Simulation summary

Y2Si2O7 in the amorphous state, reaction Y-O + NH3 → Y-NH2 + H-O of one molecule with one Y-O bond, at a 2.3 Å Y–O bond taken as representative, attacked Y coordinated to 7 O, leaving O to 4 Y at angles of 98°, 105° and 125° to the bond, FS by r2SCAN+rVV10 (remark: a learned potential made the glass; other bonds change too; the attacked bond doesn't fully break) => interatomic distance from the attacked Y center to the leaving-group O 2.51 Å, Y(attacked)–N(molecule) distance 2.35 Å, distance between the N of the molecule and the transferred H 4.98 Å, O(leaving)–H(transferred) distance 1.00 Å
gas-phase ligand-exchange reaction MoCl5 + Al(C2H5)3 → Mo(C2H5)Cl4 + Al(C2H5)2Cl by PW6B95-D3(BJ)//ωB97X-D3(BJ) (remark: not checked against measurements) => enthalpy of reaction at 298 K -116.2 kJ/mol
a-Ga-Zn-O (cation ratio Ga:Zn = 1:2), Zn atom (bonded to 4 O; 3.90 Å from the defect) at an O vacancy holding one H (charge +1; as H on metal; the missing O was bonded to 1 Ga and 3 Zn; nearest metals Ga at 1.9 Å, Zn at 2.0 Å, Zn at 2.5 Å, Zn at 2.6 Å and Zn at 3.5 Å) by LAK on r2SCAN geometries (remark: such values missed their lab check; a learned potential made the glass) => C_Q(⁶⁷Zn) 23.4 MHz
(001)-oriented polar orthorhombic Hf0.5Zr0.5O2 film (space group Pca2_1) between two short-circuited RuAl(110) electrodes, 8 cation planes thick, ordered alloy, CsCl-type RuAl strained to fit the film, abrupt single-domain model, polarization counted from cubic fluorite, with 1/2 O removed and 1/2 N added for each outermost cation at its top interface, polarized toward the top interface, at the interface that the polarization points toward by r2SCAN+rVV10 (remark: not checked against measurements) => 2D density of Zr(film)···Al(electrode) close contacts 6.3 per nm², shortest Zr(film)–Al(electrode) distance 2.86 Å, mean separation of film Zr and electrode Al atoms in contact across the interface 3.14 Å, 2D density of Hf(film)···Al(electrode) close contacts 6.3 per nm², shortest Hf(film)–Al(electrode) distance 2.89 Å, mean separation of film Hf and electrode Al atoms in contact across the interface 3.06 Å
cyclo[C(CH3)(Si)CHCHCHCH] adsorbed on Sc/Si-terminated ScSi(010) (axes c < a < b) by rev-vdW-DF2 (remark: some starts fell apart, so it may be short-lived) => minimum Si(ads)-Si(surf) bond distance 2.32 Å, shortest interfacial Si–Sc bond, adsorbate Si to surface Sc 2.73 Å, shortest interfacial C–Sc bond, adsorbate C to surface Sc 2.79 Å, length of the longest C-C bond within the adsorbed species 1.54 Å, intramolecular C–Si bond length of the adsorbed species 2.01 Å
bond scission (CH3)3CNH2* → CH3C(CH2)(CH3)NH2* + H* on Mo(110) bearing 1.1 coadsorbed toluene per nm², slab area 1.75 × 10⁻¹⁴ cm² per cell by r2SCAN+rVV10//rev-vdW-DF2 (remark: the same calculation in rev-vdW-DF2 missed its lab check on clean surfaces' barriers) => activation energy (Ea) relative to the adsorbed reactant state 0.69 eV
O vacancy holding one H in amorphous Ga-Zn oxide (Ga:Zn = 5:1), Fermi level at the conduction-band minimum, relative to ½O2 and ½H2 by HSE06 (remark: a learned potential made the glass; not checked against measurements; at some sites another trap is over 1 eV lower) => standard deviation of the formation energy over sites, charge state -1 0.42 eV
excess Ni atom in non-crystalline Al3O3N, defect charge +1, ensemble average over cells by r2SCAN (remark: a learned potential made the glass) => Ni Bader charge, transition-state configuration of migration 0.48 e, saddle-point net spin moment for migration 1 μB, minimum Ni–neighbour separation at the saddle point of the migration path 1.86 Å, strain energy of the amorphous host at the migration saddle point 3.25 eV